First-principles data

1. BaDyFe4O7 (P2_1, #4): r2SCAN+U valence band effective density of states Nv at 300 K 1.4e+21 cm⁻³, VB1–VB2 splitting in the spin channel of the VBM 0.00 eV, magnitude of the VBM offset between spin channels 0.08 eV
2. LaCeMo2O8 (I-4): r2SCAN+U valence band effective density of states Nv at 300 K 1e+21 cm⁻³, VB1–VB2 splitting in the spin channel of the VBM 0.41 eV, magnitude of the VBM offset between spin channels 2.94 eV
3. GaV2O6 (Cm, #8): r2SCAN+U valence band effective density of states Nv at 300 K 6.6e+20 cm⁻³, VB1–VB2 splitting in the spin channel of the VBM 2.17 eV, magnitude of the VBM offset between spin channels 1.99 eV
4. NaLiFe(PO4)F (Pnma, #62): r2SCAN+U valence band effective density of states Nv at 300 K 6.5e+20 cm⁻³, VB1–VB2 splitting in the spin channel of the VBM 0.00 eV, magnitude of the VBM offset between spin channels 0.27 eV
5. HgCoCl4 (P-42c, #112): r2SCAN+U+rVV10 valence band effective density of states Nv at 300 K 9.3e+19 cm⁻³, VB1–VB2 splitting in the spin channel of the VBM 0.00 eV, magnitude of the VBM offset between spin channels 0.23 eV
6. NaHg2UCl6 (Fm-3m, #225): r2SCAN+U valence band effective density of states Nv at 300 K 4.9e+20 cm⁻³, VB1–VB2 splitting in the spin channel of the VBM 0.00 eV, magnitude of the VBM offset between spin channels 0.01 eV
7. SrVMoO6 (P1, #1): r2SCAN+U valence band effective density of states Nv at 300 K 8.3e+20 cm⁻³, VB1–VB2 splitting in the spin channel of the VBM 1.92 eV, magnitude of the VBM offset between spin channels 1.95 eV
8. C5H18N2O21Se6V3 (P1, #1): r2SCAN+U+rVV10 valence band effective density of states Nv at 300 K 7.1e+20 cm⁻³, VB1–VB2 splitting in the spin channel of the VBM 0.01 eV, magnitude of the VBM offset between spin channels 1.57 eV
9. Pb4EuSb3O13 (Cm): r2SCAN valence band effective density of states Nv at 300 K 2.1e+20 cm⁻³, VB1–VB2 splitting in the spin channel of the VBM 0.03 eV, magnitude of the VBM offset between spin channels 0.43 eV
10. Sr3AtO7 (Cm): r2SCAN valence band effective density of states Nv at 300 K 1.3e+20 cm⁻³, VB1–VB2 splitting in the spin channel of the VBM 0.17 eV, magnitude of the VBM offset between spin channels 0.10 eV
11. Li6CrCl8 (I4/mmm): r2SCAN+U valence band effective density of states Nv at 300 K 9.6e+19 cm⁻³, VB1–VB2 splitting in the spin channel of the VBM 1.33 eV, magnitude of the VBM offset between spin channels 2.75 eV
12. Ba4Nb2TcO12 (R3m, #160): r2SCAN valence band effective density of states Nv at 300 K 5.5e+20 cm⁻³, VB1–VB2 splitting in the spin channel of the VBM 1.50 eV, magnitude of the VBM offset between spin channels 1.57 eV